{"compound": "Zr3MoN5 (zirconium molybdenum nitride)", "space_group": "P-4", "method": "r²SCAN", "calculated bandgap energy [eV]": 0.2}
{"compound": "Nb6Mn6Ge4BAs", "space_group": "P-62m", "method": "r²SCAN", "largest atom-resolved magnetic moment [μ_B]": 3.09, "μ_0M_s [T]": 0.00, "spin polarization ratio at the Fermi energy (absolute value) [%]": 0.00, "energetic preference for ferromagnetism over the lowest-lying alternative ordering [meV per magnetic atom]": -32}
{"compound": "KInSe2 (potassium indium selenide)", "space_group": "I4/mcm", "method": "r2SCAN+rVV10", "bulk modulus B [GPa]": 27}
{"compound": "MgScNH2", "space_group": "P3m1", "method": "r²SCAN", "net magnetic moment μ [μB/atom]": 0.0}
{"compound": "GdIrO3 (gadolinium iridium oxide)", "space_group": "P21/c", "method": "r²SCAN", "volume [A^3/atom]": 13}
{"compound": "TlCd3O(OH)4F3", "space_group": "P1", "method": "derived from G0W0@HSE06", "G₀W₀ quasiparticle gap opening relative to HSE06 [eV]": 1.14}
{"compound": "Y2NbS5 (yttrium niobium sulfide)", "space_group": "P-1", "method": "r2SCAN+rVV10", "volume [A^3/atom]": 21}
{"compound": "Fe2Ga3 intermetallic", "space_group": "P-3m1", "method": "derived from the RPA on formation and cohesion (on r2SCAN's orbitals)", "compound formation energy per gallium atom in the random phase approximation [eV]": -0.31}
{"compound": "CrSiO3", "space_group": "Fmmm", "method": "r2SCAN+U", "net magnetic moment μ [μB/atom]": 0.0}
{"compound": "Nd2PdPb intermetallic", "space_group": "P21/c", "method": "r²SCAN", "volume [A^3/atom]": 28}
{"compound": "Li8Mn3Ge4O15", "space_group": "Cm", "method": "r2SCAN+U", "net magnetic moment μ [μB/atom]": 0.0}
{"compound": "La3YO6 (lanthanum yttrium oxide)", "space_group": "C2/m", "system": "start: r²SCAN", "method": "G0W0@r2SCAN", "lowest direct r2SCAN+G0W0 bandgap [eV]": 5.94, "r2SCAN-based G0W0 direct–fundamental gap difference [eV]": 0.18}
{"compound": "Pt5Ge (platinum germanide)", "space_group": "C2/m", "method": "r²SCAN", "bulk modulus B [GPa]": 237}
{"compound": "Mg14Cd4Ni3O21 (magnesium cadmium nickel oxide)", "space_group": "C2/m", "method": "r2SCAN+U", "density [g/cm³]": 5.13, "energy above the convex hull of competing phases [meV per atom]": 62}
{"compound": "Cu3AgPO2", "space_group": "P1", "method": "r2SCAN+rVV10", "formation energy [eV per atom]": -0.8}
{"compound": "SrBC2", "space_group": "P21/c", "method": "r2SCAN+rVV10", "bulk modulus B [GPa]": 99}